{"compound": "Si(111), with one F on each top Si atom", "system": "etch step (*Si)SiF3 + HCl(g) → *SiH + SiClF3(g) (HCl breaking the last Si-Si back bond; once the site has reacted with 2 F2), 1.15 nm² cell", "method": "r2SCAN+rVV10", "remark": "an adsorbed atom starts beneath the surface; its k-points omit Γ, so the gap may be too wide", "energy of the highest occupied state of the initial slab, referenced to vacuum [eV]": -7.06, "E_LUMO − E_vac of the slab before reaction [eV]": -5.55}
{"compound": "β-Si3N4(0001) surface with 6.0 OH groups and 6.0 NH groups per nm²", "system": "etch step (*N)2(*NH)Si(OH) + HF(g) + NH3(g) → (*N)2SiF(OH)···*NH2 + NH3(g) (HF adding across the Si-N back bond (to *NH), with NH3 as the proton's relay), cell area 1.50 nm²", "method": "r2SCAN+rVV10", "remark": "one edge is a state of the slab's back; the surface is metastable, as it has a lower form", "energy of the highest occupied state of the initial slab, referenced to vacuum [eV]": -6.62, "E_LUMO − E_vac of the slab before reaction [eV]": -1.99, "highest occupied energy level of the slab relative to vacuum after the reaction step and removal of any gaseous product [eV]": -6.19, "lowest unoccupied orbital energy ε_LUMO of the slab relative to E_vac (post-step, any volatile product removed) [eV]": -1.56}
{"compound": "α-cristobalite SiO2(101) at a single-silanol coverage of 4.9 groups/nm²", "system": "etch step (*O)3SiBr + H2O(g) → (*O)3Si(OH) + HBr(g) (H2O replacing Br), cell area 1.63 nm²", "method": "r2SCAN+rVV10", "highest occupied energy level of the slab relative to vacuum after the reaction step and removal of any gaseous product [eV]": -8.32, "lowest unoccupied orbital energy ε_LUMO of the slab relative to E_vac (post-step, any volatile product removed) [eV]": -1.60, "shift in the out-of-plane dipole per cell relative to the pre-step surface (positive toward vacuum, after reaction and loss of any volatile product) [e Å]": 0.03}